Simulation summary

formula & symmetry & functional & remark & result \\
\hline
Ca2MnRh2 & Immm & r2SCAN & metallic, and in good metals electrons carry most of the heat & ratio of bulk to shear moduli (K/G) 2.41; longitudinal elastic wave velocity (v$_l$) 4.70 km/s; shear wave velocity 2.43 km/s; average speed of sound 2.72 km/s; characteristic Debye temperature Θ 295 K; amorphous limit of the lattice thermal conductivity 0.71 W/(m K) \\
YNb2Fe2 & I4/mmm & r2SCAN & - & volume per atom 18.1 Å^3/atom \\